We ran RPBE on rescaled rev-vdW-DF2 geometries on a subsurface P interstitial in Ti<sub>5</sub>Si<sub>3</sub>(0001) (Si/Ti termination) (2.1 P atoms/nm², lowest-energy site 2.15–4.3 Å below the surface) (remark: the same calculation in rev-vdW-DF2 missed its lab check on pure metals) and found that its reaction energy ΔE for PH<sub>3</sub>(g) → absorbed P + 3/2 H<sub>2</sub>(g) (ΔE < 0 exothermic) is -1.95 eV and its E<sub>rel</sub> with respect to P_ads is -0.32 eV.
We ran r2SCAN+rVV10 on rescaled rev-vdW-DF2 geometries on Si-terminated C49-TiSi<sub>2</sub>(021) with subsurface interstitial S (axes a < c < b, 1.2 S atoms/nm², most stable site 2.37 to 4.73 Å deep) (remark: the same calculation in rev-vdW-DF2 missed its lab check on pure metals; the real surface would probably be partly covered by its own adatoms; metastable, as a structure with a displaced host atom lies over 1 eV lower) and found that its S absorption energy relative to H<sub>2</sub>S(g) − H<sub>2</sub>(g) (negative if exothermic) is 4.96 eV and its E<sub>rel</sub> with respect to S_ads is 6.89 eV.
We ran r2SCAN+rVV10 on rescaled rev-vdW-DF2 geometries on H_i below the Mo/Si-terminated tetragonal MoSi<sub>2</sub>(110) surface (subsurface interstitial) (H areal density 1.9 nm⁻², energetically preferred site in the top 2.15 Å of the solid) (remark: the same calculation in rev-vdW-DF2 missed its lab check on pure metals) and found that its absorption energy of H relative to ½ H<sub>2</sub>(g) (negative = exothermic) is 0.88 eV and its E<sub>rel</sub> with respect to H_ads is 1.18 eV.
When subsurface interstitial C under the Sc-terminated ScSi(010) surface (axes c < a < b, 1.7 C atoms/nm², most stable site up to 2.15 Å deep) is calculated with rev-vdW-DF2 (remark: this method missed its lab check on pure metals; a host atom moved far off its site), the carbon absorption energy from CH<sub>4</sub> gas with release of 2 H<sub>2</sub> to the gas phase (positive = endothermic) is 1.85 eV and the E<sub>rel</sub> with respect to C_ads is -0.59 eV.
We ran BEEF-vdW on rescaled rev-vdW-DF2 geometries on a subsurface C interstitial in NiSi(010) (Ni/Si termination) (a, b, c labelled so that b < a < c, 1.7 C atoms per square nanometre, most stable site no deeper than 2.15 Å) (remark: the same calculation in rev-vdW-DF2 missed its lab check on pure metals; a host atom moved far off its site) and found that its carbon absorption energy from CH<sub>4</sub> gas with release of 2 H<sub>2</sub> to the gas phase (positive = endothermic) is 2.52 eV and its E<sub>rel</sub> with respect to C_ads is 0.69 eV.
When subsurface F_i in ZrSi<sub>2</sub>(021) (Si termination) (axes c < a < b, 1.6 F atoms/nm², most stable site 2.58–5.16 Å below the surface) is calculated with rev-vdW-DF2 (remark: this method missed its lab check on pure metals), the E<sub>abs</sub> of F (gas ref. HF − 0.5 H<sub>2</sub>, exothermic negative) is 1.49 eV and the E<sub>rel</sub> with respect to F_ads is 2.92 eV.
We ran r2SCAN+rVV10 on rescaled rev-vdW-DF2 geometries on a subsurface S interstitial in RuAl(110) (Al/Ru termination) (S areal density 1.3 nm⁻², energetically preferred site in the top 2.15 Å of the solid) (remark: the same calculation in rev-vdW-DF2 missed its lab check on pure metals; the slab may have a lower magnetic state; metastable, as a structure with a displaced host atom lies over 1 eV lower) and found that its S absorption energy relative to H<sub>2</sub>S(g) − H<sub>2</sub>(g) (negative if exothermic) is 3.11 eV and its E<sub>rel</sub> with respect to S_ads is 5.39 eV.
When a subsurface P interstitial at the Rh(211) stepped surface (1.4 P atoms/nm², lowest-energy site 2.15–4.3 Å below the surface) is calculated with r2SCAN+rVV10 on rescaled rev-vdW-DF2 geometries (remark: the same calculation in rev-vdW-DF2 missed its lab check on pure metals; the slab may have a lower magnetic state; a host atom moved far off its site; metastable, as a structure with a displaced host atom lies lower), the reaction energy ΔE for PH<sub>3</sub>(g) → absorbed P + 3/2 H<sub>2</sub>(g) (ΔE < 0 exothermic) is 0.39 eV and the E<sub>rel</sub> with respect to P_ads is 3.44 eV.
We ran r2SCAN+rVV10 on rescaled rev-vdW-DF2 geometries on subsurface interstitial B under the ferromagnetic Ni(100) surface (1.8 B atoms/nm², most stable site up to 2.15 Å deep) (remark: the same calculation in rev-vdW-DF2 missed its lab check on pure metals; a host atom moved far off its site) and found that its reaction energy ΔE for BH<sub>3</sub>(g) → absorbed B + 3/2 H<sub>2</sub>(g) (ΔE < 0 exothermic) is -1.39 eV and its E<sub>rel</sub> with respect to B_ads is 0.35 eV.